Calculated properties

Q: What does rev-vdW-DF2 give for HCOOH adsorbed on ethylbenzene-precovered Ru(10-15) (1.8 PhEt/nm²) (1.69 nm² cell, PhEt: ethylbenzene) (remark: this method missed its lab check on clean surfaces; an adsorbed state may be short-lived; the clean surface's cell may differ in width)?
A: The ΔE_ads relative to the clean surface (positive = weaker adsorption) is 0.07 eV.